Calculated properties

Task: estimate the DFT-r2SCAN result for an In atom (bonded to 5 O; 3.24 Å from the defect) at interstitial H (charge -1; as H on metal; nearest metals Zn at 1.8 Å, In at 1.9 Å, Zn at 2.7 Å, Ga at 2.7 Å and In at 2.8 Å) in low-density amorphous InGaZnO₄ (5.24 g/cm³) (remark: such values missed their lab check, which had only other elements; a learned potential made the glass; usually not the lowest form at this charge; includes a lasting rearrangement of the glass).
Answer: C_Q(¹¹⁵In) 223 MHz and quadrupolar asymmetry parameter ηQ 0.51